Calculated properties

| Formula | Space group | Case | Method | Remark | Result |
|---|---|---|---|---|---|
| Ca2 Ir1 Ni4 Sb3 | #21 | iron atom occupying a nickel lattice site (FeNi) (site 3 of 3), 1 in every 12 substituted | DFT (r2SCAN) | - | electronic density of states near the Fermi level (within about 0.4 eV) 0.701 states/eV per atom; spin polarization ratio near the Fermi energy -6.05 %; net magnetic moment of the simulation cell (spin only) 5.565 μB; max. atomic spin moment ms 2.789 μB |
| WTe2 | Pmn21 | - | MS-PBEl | - | electronic density of states near the Fermi level (within about 0.4 eV) 0.245 states/eV per atom |
| ZrTiTa2Si8 | Amm2 | neutral Ta vacancy, 36-atom cell | r2SCAN+SOC | - | electronic density of states near the Fermi level (within about 0.4 eV) 0.296 states/eV per atom |
| Ga1 Mn1 | #166 | germanium atom occupying a gallium lattice site (GeGa) (site 1 of 3), 1 in every 13 substituted | r2SCAN+rVV10 | - | electronic density of states near the Fermi level (within about 0.4 eV) 0.528 states/eV per atom; spin polarization ratio near the Fermi energy -27.22 %; net magnetic moment of the simulation cell (spin only) 35.69 μB; max. atomic spin moment ms 3.238 μB |
| Cu6 Pd1 Pt1 | #123 | neutral platinum monovacancy (VPt), periodic cell with 32 atoms | DFT (r2SCAN) | - | electronic density of states near the Fermi level (within about 0.4 eV) 0.353 states/eV per atom |
| Al3 W1 | #25 | neutral tungsten on the aluminum site (WAl) (site 1 of 3), periodic cell with 32 atoms | r2SCAN+SOC | - | electronic density of states near the Fermi level (within about 0.4 eV) 0.361 states/eV per atom |
| Cu4 Mg5 Rh1 | #123 | aluminum atom occupying a magnesium lattice site (AlMg) (site 2 of 3), 1 in every 20 substituted | r2SCAN+rVV10 | - | electronic density of states near the Fermi level (within about 0.4 eV) 0.301 states/eV per atom |
| Al1 Cu1 Hf1 Rh1 | #216 | niobium atom occupying a hafnium lattice site (NbHf), 1 in every 8 substituted | DFT-PBEsol | - | electronic density of states near the Fermi level (within about 0.4 eV) 0.573 states/eV per atom |
| Ir1 O5 W1 | #6 | nitrogen atom occupying an oxygen lattice site (NO) (next to 1 Ir and 1 W), 1 in every 20 substituted | EV93 | - | electronic density of states near the Fermi level (within about 0.4 eV) 0.260 states/eV per atom |
| C2 Mo1 Ta3 | #156 | boron atom occupying a carbon lattice site (BC) (next to 3 Mo and 3 Ta), 1 in every 8 substituted | DFT (LDA) | - | electronic density of states near the Fermi level (within about 0.4 eV) 0.343 states/eV per atom |
| Ti6Ir7Al16 | Fm-3m | - | DFT (LDA) | doubtful | electronic density of states near the Fermi level (within about 0.4 eV) 0.535 states/eV per atom |
| Hf1 Ir1 Rh1 Sc1 | #216 | neutral hafnium on the rhodium site (HfRh), periodic cell with 32 atoms | r2SCAN+SOC | - | electronic density of states near the Fermi level (within about 0.4 eV) 0.692 states/eV per atom |